Calculations on oxygen vacancy near the a-Al2O3/a-In3GaZn2O8 interface (a-In3GaZn2O8 side, 0.1 Å from interface 1, local coordination 1 Al + 1 Ga + 1 In) with r2SCAN (remark: one site in one model; shallow levels aren't counted; a lower structure may be missing) yield a lowest-formation-energy charge state across the whole amorphous In3GaZn2O8 band gap of 2 e.
With TASK, we obtain for Sn on In's site near the interface of amorphous HfO2 on amorphous In3GaZn2O8 (3.1 Å into the amorphous In3GaZn2O8 from interface 1) (remark: one site in one model; shallow levels aren't counted) a lowest-formation-energy charge state across the whole amorphous In3GaZn2O8 band gap of 1 e.